formula & symmetry & functional & result \\
\hline
Co2Ni3Al5 & C2/m & MS2 & average DOS within approximately ±0.4 eV of the Fermi level 0.571 states/eV per atom \\
Au2Rh2Ge2Se5S3 & Cm & MACE-MPA-0 (machine-learned potential) & G_VRH 25.19 GPa; polycrystalline Young's modulus (Hill) 68.33 GPa; maximum phonon frequency at Γ (simulation cell) 324.6 1/cm; energy relative to the composition-weighted average of AuRhGeS4 and AuRhGeSe4 in their Imma forms -3.586 meV/atom; ν_VRH 0.356; longitudinal sound velocity vl (polycrystalline) 4.018 km/s \\